Q: What does rMS-RPBEl give for Se substituting for Br (next to 3 Sc and 1 Y) in Y2Sc2BBr5 (space group C2/m) (1 in 15) (remark: doubtful: the average over energy may be far from the value at the Fermi level itself, and can even change the other way)?
A: The density of states within about 0.4 eV of the Fermi energy is 0.369 states/eV per atom.

Task: estimate the HSE06+D3(BJ) result for Pb substituting for Ta in 1T-TaS2 (space group P-3m1) (25% Pb).
Answer: density of states within about 0.4 eV of the Fermi energy 0.245 states/eV per atom

Task: estimate the OFR2 result for Va_Sr^0 in Ag4Sr2SbAs3 (space group #115) (30-atom cell).
Answer: density of states within about 0.4 eV of the Fermi energy 0.335 states/eV per atom

Q: What does mBEEF give for a neutral Sc-on-Te antisite in Sc6RhTe2 (space group P31m) (27-atom cell)?
A: The density of states within about 0.4 eV of the Fermi energy is 0.937 states/eV per atom.

Task: estimate the DFT-HSE06 result for Ga_Zn (site 3 of 3) in Zn4PdCa2Si3 (space group #115) (1 in 12).
Answer: density of states within about 0.4 eV of the Fermi energy 0.236 states/eV per atom

Q: What does BEEF-vdW give for PtY2N2 (space group #139)?
A: The density of states within about 0.4 eV of the Fermi energy is 0.146 states/eV per atom.

Q: What does HISS give for Va_Ge^0 (site 7 of 8) in Ge8SiC (space group #44) (50-atom cell)?
A: The density of states within about 0.4 eV of the Fermi energy is 0.033 states/eV per atom.

Q: What does DFT-HSE06 give for I substituting for Te in La3RuTe (space group C2/m) (1 in 6) (remark: doubtful: the cells may differ in a second way, such as a distortion that only some of them made, so their differences needn't come from the stated change)?
A: The density of states within about 0.4 eV of the Fermi energy is 0.559 states/eV per atom.

Task: estimate the DFT-PBEsol result for a neutral B interstitial in Ba2CuN2 (space group I4/mmm) (25-atom cell).
Answer: density of states within about 0.4 eV of the Fermi energy 0.377 states/eV per atom

Q: What does r2SCAN-L give for Sn substituting for Ga (next to 8 Ga and 4 Mg) in MgGa6Al (space group P4/mmm) (4.17% Sn)?
A: The density of states within about 0.4 eV of the Fermi energy is 0.370 states/eV per atom.

Q: What does v2-sregTM give for Re_Pt in Pt2Si3 (space group #194) (25% Re)?
A: The density of states within about 0.4 eV of the Fermi energy is 0.382 states/eV per atom.

Task: estimate the r2SCAN+SOC result for Ti2ZrHfN4 (space group #99).
Answer: density of states within about 0.4 eV of the Fermi energy 0.385 states/eV per atom

Task: estimate the TPSS result for TaWMo4RuIr (space group Pmm2).
Answer: density of states within about 0.4 eV of the Fermi energy 1.022 states/eV per atom

Task: estimate the r2SCAN+SOC result for Ta_In in indium monotelluride (space group #225) (1 in 16).
Answer: density of states within about 0.4 eV of the Fermi energy 0.418 states/eV per atom

Q: What does DFT-r2SCAN give for CuNiY2C (space group #123)?
A: The density of states within about 0.4 eV of the Fermi energy is 0.596 states/eV per atom.

Q: What does DFT-r2SCAN give for MoHfCN (space group #157)?
A: The density of states within about 0.4 eV of the Fermi energy is 0.414 states/eV per atom.

Task: estimate the DFT-r2SCAN result for AgMg2Ca3 (space group #123).
Answer: density of states within about 0.4 eV of the Fermi energy 0.731 states/eV per atom

Task: estimate the HISS result for Nb substituting for In (site 1 of 2) in In3Te4 (space group R-3m) (1 in 12).
Answer: density of states within about 0.4 eV of the Fermi energy 0.302 states/eV per atom

Q: What does LAK give for Ti2SiMoC4 (space group #156)?
A: The density of states within about 0.4 eV of the Fermi energy is 0.270 states/eV per atom.

Task: estimate the vdW-DF-C09 result for Mo3S3I (space group #148).
Answer: density of states within about 0.4 eV of the Fermi energy 0.584 states/eV per atom

Task: estimate the DFT-PBEsol result for SrCaAg (space group I4mm).
Answer: density of states within about 0.4 eV of the Fermi energy 0.857 states/eV per atom

Q: What does BEEF-vdW give for Cd_Ir in pyrite-type iridium oxide (1 in 16) (remark: doubtful: the average over energy may be far from the value at the Fermi level itself, and can even change the other way)?
A: The density of states within about 0.4 eV of the Fermi energy is 0.620 states/eV per atom.

Task: estimate the DFT-r2SCAN result for Al_Fe in IrFeYSi2 (space group #119) (1 in 5).
Answer: density of states within about 0.4 eV of the Fermi energy 0.444 states/eV per atom

Task: estimate the DFT-HSE06 result for C substituting for O (4-fold site) in BaNb4O6 (space group Cmmm) (1 in 18).
Answer: density of states within about 0.4 eV of the Fermi energy 0.203 states/eV per atom

Q: What does DFT-HSE06 give for Ta_Nb^0 (site 3 of 3) in Nb3TaHf4N8 (space group #6) (32-atom cell)?
A: The density of states within about 0.4 eV of the Fermi energy is 0.182 states/eV per atom.

Task: estimate the mTASK result for Mg substituting for In in AuCu4In (space group F-43m) (1 in 4).
Answer: density of states within about 0.4 eV of the Fermi energy 0.300 states/eV per atom

Q: What does PBEsol+SOC give for iron(III) selenide (space group #167)?
A: The density of states within about 0.4 eV of the Fermi energy is 0.847 states/eV per atom.

Task: estimate the DFT-HSE06 result for Au2Ag (space group Pnma).
Answer: density of states within about 0.4 eV of the Fermi energy 0.219 states/eV per atom

Task: estimate the DFT-r2SCAN result for Tl_In (10-fold site) in In11Sr3 (space group #12) (1 in 22).
Answer: density of states within about 0.4 eV of the Fermi energy 0.362 states/eV per atom

Task: estimate the DFT-HSE06 result for Cu_Ag in Al4AgYGe2 (space group #166) (1 in 4).
Answer: density of states within about 0.4 eV of the Fermi energy 0.182 states/eV per atom

Q: What does DFT-HSE06 give for Ca2PtAu (space group P4/mmm)?
A: The density of states within about 0.4 eV of the Fermi energy is 0.362 states/eV per atom.

Q: What does DFT-HSE06 give for P_O (site 4 of 4) in V5Ba2O9 (space group #123) (1 in 18)?
A: The density of states within about 0.4 eV of the Fermi energy is 0.157 states/eV per atom.